Calculated properties

tetragonal LaAu3In4 in P4/mmm, Pd on the Au site (5-fold site), on 1 of 12 sublattice sites
functional: r2SCAN
a-axis length: 4.530 Å
c: 9.257 Å
doped-site bond distance d_avg, averaged over the 5 nearest neighbours: 2.700 Å
ΔV_atom/V_atom: -0.379 %

orthorhombic SrCu3O4 in Cmmm
functional: r2SCAN
a-axis length: 5.468 Å
lattice parameter b: 10.92 Å
c: 3.558 Å
D_calc: 5.351 g/cm³
mean nearest-neighbor separation: 2.013 Å
mean bond length at the Sr site for 8-fold coordination: 2.639 Å

tetragonal Ca4PtBiO in I4mm, N on the O site, on 1 of 5 sublattice sites
functional: r2SCAN
a-axis length: 4.649 Å
c: 15.96 Å
doped-site bond distance d_avg, averaged over the 5 nearest neighbours: 2.353 Å
ΔV_atom/V_atom: 0.348 %

permingeatite (Cu3SbSe4), Hf on the Sb site, on 1 of 4 sublattice sites
functional: r2SCAN
a-axis length: 5.652 Å
c: 11.28 Å
doped-site bond distance d_avg, averaged over the 4 nearest neighbours: 2.536 Å
ΔV_atom/V_atom: -0.515 %

Ba2Ag5BiS6 in C2/m
functional: r2SCAN
a-axis length: 13.86 Å
lattice parameter b: 4.234 Å
c: 11.36 Å
β (conventional cell): 95.25 deg

half-Heusler TiIrAs in F-43m, Sb substituting for As, 1 in 16
functional: r2SCAN
a-axis length: 5.917 Å
doped-site bond distance d_avg, averaged over the 4 nearest neighbours: 2.626 Å
ΔV_atom/V_atom: 0.803 %

trigonal Sr6Ru3O14 in P3
functional: r2SCAN
remark: not the ground state
a-axis length: 8.894 Å
c: 5.187 Å

monoclinic AgGeSiP3 in Cm
functional: PBEsol
a-axis length: 12.68 Å
lattice parameter b: 3.757 Å
c: 5.551 Å
β (conventional cell): 115.8 deg